DFT results

According to PBEsol, Al substituting for Si (site 3 of 4) in TiPdNi2Si4 (space group Pm) (12.5% Al) has a unit cell dimension a of 5.738 Å, a cell length b of 2.915 Å, a length of lattice vector c of 6.444 Å, an average of the 10 shortest interatomic distances from the doping site of 2.664 Å and a per-atom volume change ΔV/V_0 of 0.748 %.
At the PBE level, tetragonal MgTaNbO6 (100) (space group P4_2nm, #102) (9.5 Å slab) shows a surface energy per unit area of 0.87 J m⁻².
At the WC level, As substituting for Se (next to 1 Mg and 3 Zn) in MgZnSe2 (space group P3m1) (1 in 18) (remark: doubtful) shows a net μ_spin per cell of 0.307 μ_B and a largest atomic spin magnetic moment of 0.049 μ_B.
According to PBE0, moissanite-6H (SiC) has a calculated max. energy gap near E_F of 3.699 eV and a calculated electronic gap between occupied and empty levels of 3.699 eV. Experiment gives it a band gap of 2.86 eV (6H, 300 K).